Computed values

Compound & System & Method & Result \\
\hline
protolytic ligand substitution of PtCl2(CO)2(g) with CH3C(O)OH(g) that produces Pt(CH3C(O)O)Cl(CO)2(g) and releases HCl(g) & - & ωB97X-D3(BJ) & length of the first reactant's platinum–chlorine bond undergoing reaction 2.28 Å; Mayer bond order of the first reactant's reacting platinum–chlorine bond 0.81; Hirshfeld charge of Pt in the first reactant 0.33 e; reacting H-O bond distance in reactant 2 0.97 Å; Mayer bond order of the second reactant's reacting hydrogen–oxygen bond 0.95 \\
transition structure for formation of PtHCl(CO)2 and GeH3Cl via gas-phase ligand exchange of PtCl2(CO)2 with GeH4 & step 2 of 2 along the singlet reaction coordinate & ωB97X-D3(BJ) & Pt-Cl internuclear distance for the bond broken in going from reactants to products 2.59 Å; MBO of the Pt–Cl bond that breaks in the reaction 0.29; Ge-H internuclear distance for the bond broken in going from reactants to products 2.84 Å; MBO of the Ge–H bond that breaks in the reaction 0.08; r(Pt–H) for the bond made in the reaction 1.56 Å; bond order (Mayer) of the Pt–H bond formed on going from reactants to products 0.80 \\